Computed values

RbSrLaMoO6 in F-43m
functional: PBEsol
mean electron effective mass: 0.67 m_e

hexagonal CaFCl in P63/mmc
functional: r2SCAN
static dielectric constant: 17.8

tetragonal Li2NaGa2 in I4/mmm
functional: PET-OMAD-S (machine-learned potential)
shear modulus (Hill average): 14.37 GPa
Young's modulus (Hill average): 35.83 GPa
elastic constant C11: 60.91 GPa
elastic constant C12: -4.75 GPa
elastic constant C13: 13.86 GPa
elastic constant C33: 44.36 GPa

monoclinic Pt3PdSi4 in Pm, uniaxially strained by +0.75% along [100]
functional: PET-OMAD-S (machine-learned potential)
volume: 14.8 Å³/atom

tetragonal Ba2PbSnO6 in P4/mmm
functional: MACE-MPA-0 (machine-learned potential)
remark: without LO-TO splitting
highest zone-center phonon frequency: 636 cm-1

B1 PbTe
functional: GW (G0W0 from PBE)
calculated band gap: 1.06 eV
measured: band gap 0.31 eV (rock salt, 300 K)

TiNbO4 in I-4m2
functional: PW91
net magnetic moment: 0.11 μB/atom

Ni4SiGe in P-6m2
functional: WC
density of states within about 0.2 eV of the Fermi level: 0.583 states/eV per atom

orthorhombic Fe2CoPd in Cmcm
functional: PBE
remark: doubtful: it includes the strain energy of another functional's geometry
formation energy: 0.05 eV/atom

tetragonal Zr4CrC2N3 in I4/mmm
functional: SevenNet-0 (machine-learned potential)
lowest optical phonon at the zone centre (negative if imaginary): -235.5 cm⁻¹

tetragonal Li2La2Ti3O10 in I4/mmm, external pressure of 4 GPa
functional: PBEsol
volume: 11.0 Å³/atom

orthorhombic Zn3Al2Ge3N8 in Cmm2
functional: PBE
density of states within about 0.4 eV of the Fermi level: 0.026 states/eV per atom

trigonal AlB2As3 in P3m1
functional: r2SCAN
bulk modulus: 105 GPa

trigonal Pd3Au2CuSn6 in P-3m1
functional: PW91
density of states within about 0.4 eV of the Fermi level: 0.404 states/eV per atom

trigonal SrHg2SnO5 in P3m1
functional: r2SCAN+D3(BJ)
density: 9.230 g/cm³
mean distance to the nearest neighbour: 2.353 Å
lattice constant a: 3.482 Å
lattice constant c: 11.78 Å
mean distance from the Sr site to its 6 nearest neighbours: 2.508 Å

trigonal ordered In0.5Ga0.5Se0.75Te0.25 in P3m1
functional: r2SCAN
remark: doubtful: the gap is so narrow that the bands may be inverted
mean electron effective mass: 0.08 m_e

tetragonal RhHgPb4 in I422
functional: SevenNet-0 (machine-learned potential)
formation energy: 0.02 eV/atom

In2GaAlO6 in Cm
functional: MACE-MPA-0+D3(BJ) (machine-learned potential)
shear modulus (Hill average): 45.25 GPa
Young's modulus (Hill average): 123.6 GPa

monoclinic ordered Ga0.5Al0.5As0.75Sb0.25 in Pm
functional: GFN1-xTB (tight binding)
lowest optical phonon at the zone centre (negative if imaginary): 31.27 cm⁻¹

hexagonal AgAs in P63/mmc
functional: PBEsol
density of states within about 0.2 eV of the Fermi level: 0.430 states/eV per atom
mean Fermi velocity: 7.253 10⁵ m/s

monoclinic LaScSi2O7 in C2, ε_biax = +1.6% in the (010) plane
functional: r2SCAN
volume: 13.0 Å³/atom

cubic RbW2O6 in Fm-3m, ε_biax = +1.5% in the (001) plane
functional: PBEsol
volume: 13.3 Å³/atom

rhombohedral ordered LiTa0.5Nb0.5O3 in R3, R3 chemical order, 77% hetero-pairs
functional: PBEsol
energy relative to the R3 order with 100% unlike pairs: 53.92 meV/atom

monoclinic Mn4ZnO8 in C2/m, +2.4% (001) biaxial strain, out-of-plane dimension fixed
functional: PBE
net magnetic moment: 0.15 μB/atom

tetragonal MgMnGe in P4/nmm, uniaxially strained by -0.75% along [001]
functional: PET-OMat-S (machine-learned potential)
energy relative to the unstrained cell: 0.331 meV/atom
uniaxial stress, positive in tension: -0.902 GPa

tetragonal MnCo2Pd in P4mm, uniaxially strained by +1% along [110]
functional: PBE
net magnetic moment: 1.85 μB/atom

monoclinic In2B2P3As in Pm
functional: PET-OMat-S (machine-learned potential)
bulk modulus: 63 GPa

cubic V4AlSe8 in F-43m
functional: PBE
density of states within about 0.4 eV of the Fermi level: 0.370 states/eV per atom
largest spin moment on one atom: 1.274 μB

monoclinic ordered Zr0.5Ti0.5Nb2N3 in C2, ε_biax = +0.8% in the (001) plane
functional: PET-OMAD-S (machine-learned potential)
energy relative to the unstrained cell: 1.635 meV/atom
mean in-plane stress, positive in tension: 3.044 GPa

GeSi2 in P3m1, -1% uniaxial strain along [0001]
functional: PBEsol
lowest optical phonon at the zone centre (negative if imaginary): 69.32 cm⁻¹

monoclinic Sr4V3O10 in C2/m
functional: r2SCAN
net magnetic moment: 0.18 μB/atom

rhombohedral GaAlS3 in R-3
functional: r2SCAN
mean electron effective mass: 0.67 m_e